Q: What does DFT-HSE06 give for Ca on Ge's site in zinc-blende GeSi (F-43m) (with the pure elements as reservoirs) (remark: not converged with the cell's size; not checked against measurements)?
A: The formation energy with Fermi level in mid gap is 3.08 eV, the most stable charge with Fermi level in mid gap is -1 e, the formation energy with Fermi level at valence band top (charge 0) is 3.28 eV and the formation energy with Fermi level at valence band top (charge -1) is 3.63 eV.